ZnCr2O4 (Fd-3m)
functional: DFT-r2SCAN
shear modulus G: 76 GPa
tensile modulus: 203 GPa

Ba2Ge3Si (P-3m1)
functional: r2SCAN+rVV10
shear modulus G: 35 GPa
tensile modulus: 85 GPa

ordered Ba$_{0.25}$Sr$_{0.75}$Ag (Pm)
functional: DFT-r2SCAN
mean atomic volume: 32.7 Å3/atom

BaYO2 (R-3m), (10-11) surface
functional: r2SCAN+rVV10
E$_{surf}$: 0.90 J/m2

Ru$_{2}$NbSn intermetallic (I4/mmm), (112) surface plane, slab: large
functional: RPBE
adsorption energy of atomic carbon at the GGA-RPBE level: 2.14 eV
adsorption energy of atomic oxygen at the GGA-RPBE level: -0.63 eV
RPBE adsorption energy difference E$_{ads}$(C) − E$_{ads}$(O): 2.77 eV

TiAlO3 (111) (P-1)
functional: DFT-r2SCAN
ionization energy: 3.33 eV

yttrium niobium oxide (Y$_{3}$NbO$_{7}$) (P1)
functional: DFT-r2SCAN
mean atomic volume: 13.1 Å3/atom

zirconium lead carbide (Zr$_{8}$Pb$_{3}$C$_{7}$) (R$\bar{3}$m)
functional: DFT-r2SCAN
Wulff shape elongation: 1
flatness of the equilibrium crystal habit: 5.24
area fraction of the dominant facet family in the Wulff shape: 73 %
Wulff-averaged surface energy: 0.64 J/m2
E$_{form}$ (5 nm NP): -0.697 eV per atom
sphericity (Wulff construction): 0.58

Sc$_{10}$Mg$_{5}$B$_{12}$F$_{3}$ (P31m)
functional: DFT-r2SCAN
density ρ: 3.03 g/cc
energy relative to competing phases: 64 meV/atom
cohesive energy E$_{c}$: 5.25 eV per atom
total density of states (TDOS) at E$_{F}$: 0.48 per eV per atom

Sc7Zr2N6 (P-31m), (2-1-12) surface
functional: r2SCAN+rVV10
E$_{surf}$: 1.63 J/m2

Sr2(O2)(OH)2 (C2/m)
functional: DFT-r2SCAN
net spin moment: 0.00 μB/atom

HgSe$_{6}$S$_{2}$ (C2)
functional: r2SCAN+rVV10
formation energy from the elements: 0.06 eV per atom

In$_{7}$P$_{5}$Te$_{3}$ (R3m)
functional: r2SCAN+rVV10
net spin moment: 0.00 μB/atom

Ti$_{5}$Fe$_{2}$Ru$_{8}$Sn$_{2}$Si$_{3}$ (I4/mmm)
functional: r2SCAN+rVV10
computed band-gap energy: 0.00 eV

Ti$_{2}$V$_{3}$Ru$_{2}$Cd$_{3}$ intermetallic (P4/mmm)
functional: DFT-r2SCAN
remark: the magnetic order is undecided
net spin moment: 0.00 μB/atom

cubic perovskite BaNbO$_{3}$ (Pm$\bar{3}$m)
functional: DFT-r2SCAN
γ (most stable face and termination): 0.72 J/m2